We ran HSE06 on a missing C atom near the SiO2/4H-SiC(1-100) interface (4-fold Si-coordinated site in 4H-SiC, 5.6 Å away from interface 2) (remark: one site in one model; this method missed its lab check; includes rebonding) and found that its vertical level above valence band of 4H-SiC (charge 0 to -1) is 3.32 eV, its relaxation energy after the vertical transition (charge 0 to -1) is 0.67 eV, its vertical level above valence band of 4H-SiC (charge -1 to 0) is 2.08 eV, its relaxation energy after the vertical transition (charge -1 to 0) is 0.57 eV and its mass-weighted displacement ΔQ between the charge states (0/-1) is 5.6 amu^½ Å.